[PET-OMat-S (machine-learned potential)] NaLi2AcP2 (P-3m1, trigonal), +1.6% uniaxial strain along [0001], other dimensions held: energy relative to the unstrained cell = 1.301 meV/atom, uniaxial stress, positive in tension = 1.226 GPa
[PET-MAD-S 1.6 (machine-learned potential)] Sc7Ge2Te2 (Imm2, orthorhombic), -0.75% uniaxial strain along [001]: energy relative to the unstrained cell = 0.379 meV/atom, uniaxial stress, positive in tension = -0.721 GPa
[MACE-MPA-0 (machine-learned potential)] Ta2WCo9 (R3m, rhombohedral), +1.5% biaxial strain in the (10-10) plane: energy relative to the unstrained cell = 7.065 meV/atom, mean in-plane stress, positive in tension = 6.120 GPa
[MACE-MPA-0 (machine-learned potential)] NbV5 (P-3m1), +1% uniaxial strain along [0001]: energy relative to the unstrained cell = 0.300 meV/atom, uniaxial stress, positive in tension = 0.708 GPa
[SevenNet-0 (machine-learned potential)] monoclinic copper germanium sulfide (Cc, monoclinic), +2.25% shear strain between [001] and [010]: energy relative to the unstrained cell = 0.663 meV/atom, shear stress = 0.503 GPa
[DFT (PBEsol)] RaCrS2 (P4/nmm, tetragonal), +1.5% biaxial strain in the (001) plane: energy relative to the unstrained cell = 4.960 meV/atom, mean in-plane stress, positive in tension = 2.227 GPa
[MACE-MPA-0 (machine-learned potential)] LaTeSe2O (P4/nmm, tetragonal), +1.5% biaxial strain in the (001) plane: energy relative to the unstrained cell = 4.652 meV/atom, mean in-plane stress, positive in tension = 2.028 GPa
[MACE-MPA-0 (machine-learned potential)] Ga2Al4AsBi5 (P3m1, trigonal), -1% biaxial strain in the (11-20) plane: energy relative to the unstrained cell = 1.505 meV/atom, mean in-plane stress, positive in tension = -0.775 GPa
[PET-OMat-S+D3(BJ) (machine-learned potential)] monoclinic scandium oxyfluoride (P21/c, monoclinic), +2% biaxial strain in the (001) plane: energy relative to the unstrained cell = 7.777 meV/atom, mean in-plane stress, positive in tension = 5.158 GPa
[PET-OMat-S (machine-learned potential)] Ge6SiC (P3m1), -3.6% biaxial strain in the (0001) plane: energy relative to the unstrained cell = 27.63 meV/atom, mean in-plane stress, positive in tension = -6.280 GPa
[DFT (PBEsol)] CsKCu2C4 (P4/mmm, tetragonal), +0.5% biaxial strain in the (001) plane: energy relative to the unstrained cell = 0.083 meV/atom, mean in-plane stress, positive in tension = 0.202 GPa
[DFT (PBEsol)] Os4FeGa5 (P4/mmm, tetragonal), +1.6% biaxial strain in the (110) plane (remark: doubtful): energy relative to the unstrained cell = 8.439 meV/atom
[SevenNet-l3i5 (machine-learned potential)] Co4ZnSi3 (R3, rhombohedral), -2.4% biaxial strain in the (0001) plane, other dimensions held: energy relative to the unstrained cell = 19.97 meV/atom, mean in-plane stress, positive in tension = -12.48 GPa
[MACE-MPA-0 (machine-learned potential)] MgCdZn2O4 (Pm, monoclinic), +2% biaxial strain in the (010) plane, other dimensions held: energy relative to the unstrained cell = 7.852 meV/atom, mean in-plane stress, positive in tension = 4.537 GPa
[DFT (r2SCAN)] palmierite-type strontium orthovanadate, +3% biaxial strain in the (0001) plane: energy relative to the unstrained cell = 9.614 meV/atom, mean in-plane stress, positive in tension = 3.691 GPa
[hybrid DFT (HSE06)] orthorhombic molybdenum monoboride, -0.8% uniaxial strain along [010]: energy relative to the unstrained cell = 1.065 meV/atom, uniaxial stress, positive in tension = -3.898 GPa
[PET-MAD-S 1.6 (machine-learned potential)] MnPdN2 (I-42d, tetragonal), -3.6% uniaxial strain along [100], other dimensions held: energy relative to the unstrained cell = 7.810 meV/atom, uniaxial stress, positive in tension = -7.432 GPa
[PET-OMAD-S+D3(BJ) (machine-learned potential)] Cd2Zn4S2TeSe3 (Cm, monoclinic), +2% uniaxial strain along [001], other dimensions held: energy relative to the unstrained cell = 2.818 meV/atom, uniaxial stress, positive in tension = 1.925 GPa
[SevenNet-l3i5 (machine-learned potential)] Cu4Ag3Sn3 (P3m1), -1.5% biaxial strain in the (0001) plane: energy relative to the unstrained cell = 2.627 meV/atom, mean in-plane stress, positive in tension = -1.454 GPa
[r2SCAN+SOC] PtPd2Au (P4/mmm, tetragonal), +3% biaxial strain in the (001) plane (remark: doubtful): energy relative to the unstrained cell = 10.36 meV/atom
[DFT (PBEsol)] Ru3OsTe4Se4 (C2/m), +1.5% uniaxial strain along [100]: energy relative to the unstrained cell = 1.813 meV/atom, uniaxial stress, positive in tension = 1.934 GPa
[PET-OMat-S+D3(BJ) (machine-learned potential)] Na2SiSe3 (Cmc21, orthorhombic), -0.5% biaxial strain in the (001) plane: energy relative to the unstrained cell = 0.289 meV/atom, mean in-plane stress, positive in tension = -0.338 GPa
[PET-OMAD-S (machine-learned potential)] Mg4GaSn5 (P4/mmm, tetragonal), +2% uniaxial strain along [110]: energy relative to the unstrained cell = 0.424 meV/atom, uniaxial stress, positive in tension = 0.304 GPa
[rigid-ion Morse (force field)] ilmenite-type MgGeO3 (R-3), -1.5% uniaxial strain along [1-100], other dimensions held: energy relative to the unstrained cell = 2.719 meV/atom, uniaxial stress, positive in tension = -5.968 GPa